First-principles data

TaAuBr<sub>6</sub> in R-3, under 8 GPa pressure by RS-DDH => calculated bandgap energy 1.2 eV